Calculated properties

At the r2SCAN meta-GGA level, an O atom (bonded to 1 In and 2 Ga; 2.85 Å from the defect) at interstitial H (charge -1; as H on metal; nearest metals In at 1.8 Å, In at 2.0 Å, Ga at 3.0 Å, Ga at 3.0 Å and In at 3.1 Å) in glassy InGaZnO4 (remark: such values missed their lab check; a learned potential made the glass; usually not the lowest form at this charge; includes a lasting rearrangement of the glass) shows a quadrupole coupling C_Q of ¹⁷O of 5.31 MHz and a field-gradient asymmetry η of 0.48.